First-principles data

Formula  System  Theory  Remark  Result
free-standing wurtzite (P6_3mc) AlN(0001) slab with 6 cation layers  2×2 cell, with 1 × (N³⁻ added on the positive face and N³⁻ taken off on the negative face) per 33 Å² cell  r2SCAN+rVV10  not checked against measurements  mean bond length of N bound to 3 cations (at the polarization's positive face) 1.91 Å; mean Bader charge of N bound to 3 cations (at the polarization's positive face) -2.11 e; mean bond length of N bound to 4 cations (at the polarization's positive face) 1.91 Å; mean Bader charge of N bound to 4 cations (at the polarization's positive face) -2.40 e
free-standing wurtzite (P6_3mc) GaN(0001) slab with 10 cation layers  2×2 cell, with 3 × (OH⁻ added on the positive face and H⁺ added on the negative face) per 35 Å² cell  r2SCAN+rVV10  not checked against measurements  mean bond length of N bound to 3 cations (at the polarization's negative face) 1.88 Å; mean Bader charge of N bound to 3 cations (at the polarization's negative face) -1.60 e; mean bond length of NH bound to 3 cations (at the polarization's negative face) 1.96 Å; mean Bader charge of NH bound to 3 cations (at the polarization's negative face) -1.10 e
free-standing TiO2(100) thin film (rutile, P42/mnm, 6 cation layers)  2×2 cell, with 3 × (O replaced by NH) on each face per 54 Å² cell  r2SCAN+rVV10  not checked against measurements  mean bond length of N bound to 3 cations (inside the film) 1.90 Å; mean Bader charge of N bound to 3 cations (inside the film) -1.35 e
free-standing SnO2(100) thin film (rutile, P42/mnm, 6 cation layers)  2×1 cell, with 2 × (O replaced by NH) on each face per 30 Å² cell  r2SCAN+rVV10  not checked against measurements; sensitive to the arrangement of H  mean bond length of N bound to 3 cations (at the face with the lower vacuum level) 2.08 Å; mean Bader charge of N bound to 3 cations (at the face with the lower vacuum level) -1.51 e; mean bond length of NH2 bound to 2 cations (at the face with the lower vacuum level) 2.23 Å; mean Bader charge of NH2 bound to 2 cations (at the face with the lower vacuum level) -0.51 e; mean bond length of O bound to 2 cations (at the face with the lower vacuum level) 2.02 Å; mean Bader charge of O bound to 2 cations (at the face with the lower vacuum level) -1.20 e
free-standing HfO2 slab (parent phase: polar orthorhombic Pca21, orientation: (011), cation layers: 8)  polar axis c, with 1 × (3 O replaced by 2 N) on each face per 37 Å² cell  r2SCAN+rVV10  not checked against measurements  mean bond length of N bound to 3 cations (at the polarization's positive face) 2.13 Å; mean Bader charge of N bound to 3 cations (at the polarization's positive face) -1.75 e; mean bond length of O bound to 3 cations (at the polarization's positive face) 2.10 Å; mean Bader charge of O bound to 3 cations (at the polarization's positive face) -1.31 e